Computed values

[DD-PBE0 on HSE06 geometries] diamond cubic Si (space group Fd-3m, cubic), F interstitial paired with a substitutional Sn impurity, charge 0, spin 1/2, about Cs symmetry, nucleus: Si with 4 Si at 2.33 to 2.36 Å, 5.44 Å from the atom with the most spin (remark: this charge is never the stable one; probably depends on the cell's size; the isotropic part lacks core polarization): A_iso(²⁹Si) = -31.1 MHz, ²⁹Si dipolar hyperfine coupling T (A∥ = a_iso + 2T) = -1.36 MHz